Calculated properties

At the r2SCAN level, Br bound to the Al vacancy in AlTiN2 (I41/amd, tetragonal) (Br surrounded by 6 N, 3 Ti and 1 Al, one Ti atom leaving its own site for an Al site) shows a Bader charge on Br of -0.26 e and a bromine atomic volume V from Bader partitioning of 15.0 Å3.